Computed values

| Compound | System | Theory | Remark | Pseudocubic lattice parameter, shortest axis [Å] | Length of the middle pseudocubic axis [Å] | Longest pseudocubic lattice parameter [Å] |
|---|---|---|---|---|---|---|
| aluminum-doped HfO<sub>2</sub> in the polar Pca2_1 phase, Al on 6.25% of cation sites with compensating V_O on 1.56% of O sites | clamped to the polar phase's (111) plane at +1% biaxial strain, in its own lowest orientation, one quasi-random Hf30Al2O63 cell | r²SCAN+rVV10 | not checked against measurements | 5.010 | 5.041 | 5.253 |